[r2SCAN+D3(BJ)] GeSSe in Pmn21, no. 31 (remark: doubtful: the gap is so narrow that the bands may be crossed or inverted): calculated band gap = 0.09 eV
[HSE06 hybrid DFT] Ga3AlN2As2 in P3m1: lowest optical phonon at the zone centre (negative if imaginary) = 51.17 cm⁻¹